Calculations on Al1 In1 Se3 Sr1 Te1 (Aem2) with DFT-HSE06 (remark: doubtful: it includes the strain energy of another functional's geometry) yield a SrInAlTe$_4$–SrInAlSe$_4$ mixing energy (P4/nbm endmembers as reference) of 14.05 meV atom⁻¹.